Ga₇N₂P₃Sb₂ (No. 160) by r²SCAN → theoretical density 5.108 g/cc, mean nearest-neighbour distance 2.247 Å, length of lattice vector a 3.815 Å, lattice parameter c 65.96 Å, avg. NN distance at the N site (4 neighbors) 2.175 Å
GaN₈Sc₆Y (No. 65) by HSE06 → theoretical direct gap E_g,dir 1.278 eV